DFT results

crystal; space group; system; method; remark; result
wurtzite zinc oxide; -; Te on the O site, net spin 0 μB at charge +2 and 1 μB at charge +1; hybrid DFT (HSE06); "a lower electronic state was found; one vibration describes it poorly; such barriers missed their lab check, and real ones can be far lower"; Eb,p (classical, CC diagram, q = +1 before capture) 0.27 eV
cubic BN (boron nitride); F-43m; Si on the B site, net spin 1 μB at charge 0 and 0 μB at charge -1; hybrid DFT (HSE06); "one charge is never the lowest (negative U); the carrier changes its orbital on the way; from an extrapolated curve; such barriers missed their lab check, and real ones can be far lower"; "classical e⁻ capture barrier (CCD curve crossing, q_initial = 0) 0.94 eV; Marcus barrier for electron capture in charge state 0 0.80 eV; hole capture barrier from Marcus theory (initial charge state -1) 0.41 eV"